At the r²SCAN shifted to the HSE06 gap level, AlAuGdLi (space group F-43m) shows a refractive index n (λ → ∞) of 4.75, a clamped-ion dielectric permittivity ε(∞) of 22.5, a 589 nm refractive index of 4.11, a photon energy at which the direct absorption coefficient reaches 1 μm⁻¹ of 0.93 eV, a calculated absorption threshold measured from the band-gap energy of 0.50 eV and a photon energy at which the direct absorption coefficient reaches 10 μm⁻¹ of 1.24 eV.